Simulation summary

Q: What does HSE06 give for Ca1 Co1 Ge1 Si2 in I4mm, no. 107?
A: The bulk modulus is 108 GPa.

Task: estimate the AFQMC result for zinc-blende SnC in F-43m, no. 216.
Answer: bulk modulus 144 GPa

Q: What does optB88-vdW give for Nb2 Se3 Te5 W2 in Pm, no. 6?
A: The volume is 25.8 Å³/atom.

Task: estimate the PBEsol result for Al1 K1 Te2 in I-42d, no. 122.
Answer: elastic constant C44 9.36 GPa

Q: What does N12 give for Ga2 S2 Te1 in I41md, no. 109 (+3% uniaxial strain along [100])?
A: The mean electronic relative permittivity is 6.019 and the long-wavelength refractive index (mean over directions) is 2.453.

Q: What does MS1 give for Sr2MnO3 in Immm (+0.5% uniaxial strain along [010])?
A: The magnetic moment is 0.54 μB/atom.

Task: estimate the PET-OMAD-S (machine-learned potential) result for Ba1 Br1 Pb3 Sb1 Se2 in Immm, no. 71.
Answer: volume 32.5 Å³/atom

Task: estimate the LDA result for CoAl in P6/mmm.
Answer: density of states within about 0.2 eV of the Fermi level 1.279 states/eV per atom, spin polarisation near the Fermi level -65.39 % and largest spin moment on one atom 0.797 μB